First-principles data

Q: What does r²SCAN give for HfNi6Ge4 (P-6m2)?
A: The ρ_calc is 9.56 g cm⁻³, the formation energy ΔE_cp relative to the most competing phases is 33 meV/atom, the cohesion energy is 4.91 eV per atom and the DOS(E_F) is 0.63 per eV per atom.